{"compound": "tetragonal InCu2Pd", "space_group": "P4/mmm", "method": "HSE06", "electronic density of states near the Fermi level (within about 0.4 eV) [states/eV per atom]": 0.289}